First-principles data

We ran PET-OMat-S (machine-learned potential) on stannite Cu2CdGeSe4 in I-42m (+2% biaxial strain in the (001) plane) and found that its volume per atom is 24.1 A^3/atom.